{"compound": "Al4Ga4Mn4Y", "space_group": "I4/mmm, No. 139", "method": "DFT-r2SCAN", "shear elastic modulus [GPa]": 62, "Young's modulus E [GPa]": 150}
{"compound": "Mn3AlC", "space_group": "Pm-3m", "method": "DFT-r2SCAN", "shear elastic modulus [GPa]": 78, "Young's modulus E [GPa]": 192}
{"compound": "orthorhombic Fe3B", "space_group": "Pnma", "method": "DFT-r2SCAN", "shear elastic modulus [GPa]": 107, "Young's modulus E [GPa]": 274, "experimental value": "Fe3B (amorphous): Young's modulus 175.5 GPa (293 K)"}
{"compound": "ZrSc2N3", "space_group": "P-3m1, No. 164", "method": "DFT-r2SCAN", "shear elastic modulus [GPa]": 174, "Young's modulus E [GPa]": 416}
{"compound": "ZnPt5As", "space_group": "P4/mmm, No. 123", "method": "DFT-r2SCAN", "shear elastic modulus [GPa]": 73, "Young's modulus E [GPa]": 196}
{"compound": "Hf3ScN", "space_group": "Pmn2_1, No. 31", "method": "DFT-r2SCAN", "shear elastic modulus [GPa]": 68, "Young's modulus E [GPa]": 173}
{"compound": "BaZn2P2O8", "space_group": "P2_1/c, No. 14", "method": "DFT-r2SCAN", "shear elastic modulus [GPa]": 23, "Young's modulus E [GPa]": 62}
{"compound": "HgSrNa", "space_group": "Pnma, No. 62", "method": "r2SCAN+rVV10", "shear elastic modulus [GPa]": 9, "Young's modulus E [GPa]": 24}
{"compound": "Sn5Li4O12", "space_group": "C2/c, No. 15", "method": "r2SCAN+U", "shear elastic modulus [GPa]": 59, "Young's modulus E [GPa]": 148}
{"compound": "BiPd", "space_group": "P2_1/c, No. 14", "method": "DFT-PBEsol", "shear elastic modulus [GPa]": 27, "Young's modulus E [GPa]": 76}
{"compound": "Ni4SmAs2", "space_group": "P4_2/mnm, No. 136", "method": "DFT-r2SCAN", "shear elastic modulus [GPa]": 69, "Young's modulus E [GPa]": 180}
{"compound": "Sc4CaGe3O13", "space_group": "P6_3, No. 173", "method": "DFT-r2SCAN", "shear elastic modulus [GPa]": 51, "Young's modulus E [GPa]": 132}
{"compound": "Pr2SbO2", "space_group": "I4/mmm, No. 139", "method": "DFT-PBEsol", "shear elastic modulus [GPa]": 34, "Young's modulus E [GPa]": 87}
{"compound": "TiFeNi6", "space_group": "Fm-3m", "method": "DFT-r2SCAN", "shear elastic modulus [GPa]": 103, "Young's modulus E [GPa]": 266}
{"compound": "RbK2Ag3P2", "space_group": "R-3m", "method": "r2SCAN+rVV10", "shear elastic modulus [GPa]": 15, "Young's modulus E [GPa]": 39}
{"compound": "HfNi2ZnAl4", "space_group": "I4/mmm", "method": "DFT-r2SCAN", "shear elastic modulus [GPa]": 87, "Young's modulus E [GPa]": 215}